Simulation summary

Q: What does DFT (r2SCAN) give for PdPt6Zn2 (space group C2/m, monoclinic)?
A: The computed electronic band gap is 0.00 eV.

Q: What does GW (G0W0 from r²SCAN) give for ordered Hg0.25Cd0.75S (space group P-43m, cubic)?
A: The computed electronic band gap is 1.77 eV.

Q: What does hybrid DFT (HSE06) give for CaTiF6 (space group Fm-3m)?
A: The computed electronic band gap is 7.07 eV.

Task: estimate the hybrid DFT (HSE06) result for Cs2Pb3F8 (space group C2/m).
Answer: computed electronic band gap 4.47 eV

Task: estimate the hybrid DFT (HSE06) result for FeTaTe4 (space group Pmn21, orthorhombic).
Answer: computed electronic band gap 0.00 eV

Task: estimate the hybrid DFT (HSE06) result for Na5MnZr2F15 (space group Cmcm, orthorhombic).
Answer: computed electronic band gap 5.47 eV

Task: estimate the hybrid DFT (HSE06) result for K2PdBr2Cl2 (space group Pmm2, orthorhombic).
Answer: computed electronic band gap 2.64 eV

Task: estimate the GW (G0W0 from HSE06) result for FeV2O4 (space group I41/a, tetragonal).
Answer: computed electronic band gap 2.21 eV

Q: What does hybrid DFT (HSE06) give for C4N4S3 (space group Pbcn, orthorhombic)?
A: The computed electronic band gap is 3.59 eV.

Q: What does DFT (r2SCAN) give for Y4W2Zn3C3 (space group C2/c, monoclinic)?
A: The computed electronic band gap is 0.00 eV.

Task: estimate the hybrid DFT (HSE06) result for NaFeIn2F6 (space group Fm-3m, cubic).
Answer: computed electronic band gap 2.95 eV

Task: estimate the hybrid DFT (HSE06) result for NaBaInS3 (space group Cmcm, orthorhombic).
Answer: computed electronic band gap 2.61 eV